Computed values

With MACE-MPA-0 (machine-learned potential), we obtain for cubic O$_6$PbSrTi$_2$ in Fm$\bar{3}$m, cubic ((001) in-plane biaxial strain of -1%) an energy relative to the unstrained cell of 2.558 meV/atom and a mean in-plane stress, positive in tension of -3.359 GPa.

With PET-OMat-S+D3(BJ) (machine-learned potential), we obtain for orthorhombic Cu$_2$GaInO$_4$ in Pnnm, orthorhombic ((100) in-plane biaxial strain of -1%) an energy relative to the unstrained cell of 2.376 meV/atom and a mean in-plane stress, positive in tension of -3.139 GPa.

Calculations on a sheet of In6TeS5 (+0.75% uniaxial strain along a shortest lattice vector) with PBEsol yield an energy relative to the unstrained cell of 0.158 meV/atom and a uniaxial stress, positive in tension of 0.405 N/m.

Calculations on Cu2O in Pn-3m (+1.5% biaxial strain in the (001) plane) with PET-OMAD-S+D3(BJ) (machine-learned potential) yield an energy relative to the unstrained cell of -0.223 meV/atom and a mean in-plane stress, positive in tension of -0.183 GPa.

Calculations on an atomically thin sheet of Mo$_2$Nb$_2$S$_5$Se$_3$ (biaxial in-plane strain ε = +1%) with PET-OMat-S (machine-learned potential) yield an energy relative to the unstrained cell of 2.160 meV/atom and a mean in-plane stress, positive in tension of 1.084 N/m.

Calculations on 4H-silicon carbide (+2% [11$\bar{2}$0] uniaxial strain, lateral dimensions fixed) with GFN1-xTB (tight binding) yield an energy relative to the unstrained cell of 5.456 meV/atom and a uniaxial stress, positive in tension of 7.626 GPa.

Calculations on monoclinic GaInN$_2$ in Cm, monoclinic (-1.5% axial strain in the [001] direction) with GFN1-xTB (tight binding) yield an energy relative to the unstrained cell of 1.438 meV/atom and a uniaxial stress, positive in tension of -2.068 GPa.

Calculations on rhombohedral Co$_2$NiRu$_2$Si$_{10}$ in R3m, rhombohedral (-1.5% axial strain in the [0001] direction) with SevenNet-0 (machine-learned potential) yield an energy relative to the unstrained cell of 0.768 meV/atom and a uniaxial stress, positive in tension of -1.139 GPa.